Computed values

Within HSEsol, intermetallic Ca6AgAuIn4 (I4/mmm) is found to have a calculated electronic band gap of 0.00 eV.